Calculated properties

| Compound | Space group | Theory | DOS near E_F (about ±0.4 eV) [states/eV per atom] | G_Hill [GPa] | Polycrystalline Young's modulus (Hill) [GPa] | Polycrystalline Poisson's ratio ν (Hill average) |
|---|---|---|---|---|---|---|
| Ba2AgO3 | Immm | hybrid DFT (HSE06) | 0.086 | 39.26 | 101.9 | 0.298 |